HfZrSe2H4 in Pm was studied in AM05, where its V/N equals 12 Å³ per atom.
Within DFT (r2SCAN), the (010) facet of In$_{4}$AlP$_{2}$As$_{3}$ in Cm (4.2 Å film) is found to have a calculated E$_{gap}$ of 2.0 eV.
Within DFT (LDA), a (001)-oriented film of FeCo$_{6}$Ni$_{2}$ (about 10 Å thick (on the ordered crystal's own axes), with Pt for the outermost Co) is found to have a WF of 5.4 eV.
The (11$\bar{2}$0) facet of CsO$_{3}$Cl in R3m (12.7 Å film) was studied in HSE06@PBE, where its conduction band minimum below the vacuum level equals 0.8 eV.
Within rigid-ion Morse (force field), the (001) facet of orthorhombic perovskite CaZrO$_{3}$ (8.3 Å film) is found to have a surface formation energy of 2.0 J m⁻².
Within DFT-PBEsol, Pt-site Al (site 2 of 3) in FePt$_{5}$ in C2/m (1 in 40) is found to have a density of states within about 0.4 eV of the Fermi energy of 0.984 states/eV per atom, a spin polarisation in the vicinity of the Fermi level of 0.09 %, a net spin magnetisation per cell of 0.368 Bohr magnetons and a largest on-site spin moment of 3.171 Bohr magnetons.
Within LAK, ZnAlAsSe in R3m (remark: doubtful: it includes the strain energy of another functional's geometry) is found to have a formation energy of -0.7 eV per atom.
SrPd$_{2}$SnP in Fmm2 was studied in PET-MAD-S 1.6 (machine-learned potential), where its V/N equals 21 Å³ per atom.
Within hybrid DFT (HSE06), MnN in I4/m is found to have a calculated E$_{gap}$ of 0.0 eV.
A neutral missing Hg atom (site 3 of 3) in CdHg$_{6}$ZnSe$_{8}$ in P$\bar{4}$2m (32-atom cell, from the pure elements) was studied in r²SCAN+SOC (remark: doubtful: it includes the strain energy of another functional's geometry), where its E$_{f}$ equals 2.2 eV.
Within PBEsol+SOC, Ta-site vanadium in TaTe$_{4}$ in P4/mcc (1 in 8) (remark: doubtful: the moment doesn't fit the electron count, so bands are partly filled on this k-mesh) is found to have a net spin magnetisation per cell of 1.44 Bohr magnetons, a largest on-site spin moment of 1.316 Bohr magnetons and a magnitude of the largest atomic orbital magnetic moment of 0.003 Bohr magnetons.
PbFe$_{2}$SnO$_{6}$ in Pmn2$_{1}$ was studied in hybrid DFT (HSE06) (remark: not the ground state), where its largest on-site spin moment equals 4.101 Bohr magnetons.
Within HSEsol, the (11$\bar{2}$0) facet of SnGe$_{3}$S$_{2}$Se$_{2}$ in R3m (3.9 Å film) is found to have a conduction band minimum below the vacuum level of 3.7 eV.
Within r²SCAN+SOC, the neutral Ga self-interstitial in In$_{3}$GaPSb$_{3}$ in R3m (32-atom cell) is found to have a density of states within about 0.4 eV of the Fermi energy of 0.147 states/eV per atom.
Within hybrid DFT (HSE06), antiperovskite Sr$_{3}$SnO is found to have a calculated E$_{gap}$ of 0.2 eV.
NbIrIn in P$\bar{6}$2m was studied in DFT-PBEsol, where its elastic stiffness coefficient c$_{33}$ equals 323.8 GPa, its elastic stiffness coefficient c$_{44}$ equals 88.03 GPa, its Poisson's ratio (Hill) equals 0.308, its longitudinal sound speed in the polycrystalline material equals 5.029 km/s, its polycrystalline transverse sound velocity equals 2.650 km/s and its Θ$_{D}$ (elastic) equals 343.8 K.
La2AsSb in P4/mmm was studied in PET-OMat-S (machine-learned potential), where its lowest q = 0 optical phonon frequency ν$_{opt}$ (minus sign if imaginary) equals 61.26 cm⁻¹.
A freestanding sheet of GaS in C2/m (1 layer) was studied in rVV10, where its average electron effective mass equals 0.31 m_e.
The (100) facet of MnNi$_{3}$ in I4/mmm (5.3 Å film) was studied in hybrid DFT (HSE06), where its density of states within about 0.2 eV of the Fermi energy equals 0.245 states/eV per atom, its spin polarisation in the vicinity of the Fermi level equals -19.77 % and its largest on-site spin moment equals 4.193 Bohr magnetons.
Se-site I (3-fold site) in As$_{2}$SSe$_{2}$ in C2/m (1 in 12) was studied in TM, where its net spin magnetisation per cell equals 1 Bohr magnetons and its largest on-site spin moment equals 0.137 Bohr magnetons.
Pt$_{5}$S$_{3}$Se$_{5}$Te$_{2}$ in P3m1 was studied in DFT (LDA) (remark: doubtful: it relaxed to a cell whose proportions differ from the given one's by over 8%), where its density of states within about 0.4 eV of the Fermi energy equals 0.294 states/eV per atom.
A freestanding sheet of BiSbTe$_{3}$ was studied in DFT (r2SCAN), where its conduction band minimum below the vacuum level equals 4.3 eV.
SiO$_{2}$ in P2$_{1}$2$_{1}$2$_{1}$ was studied in evGW0@r²SCAN, where its calculated largest E$_{g}$ near the Fermi energy equals 9.214 eV and its calculated highest occupied to lowest unoccupied eigenvalue gap equals 9.214 eV. Measurements on SiO2 (phase not stated) find a band gap of 9.0 eV (indirect).
Within hybrid DFT (HSE06), the (100) facet of Ag$_{2}$HgGeTe$_{4}$ in I$\bar{4}$2m (6.3 Å film) is found to have an E$_{vac}$ − E$_{VBM}$ of 5.7 eV.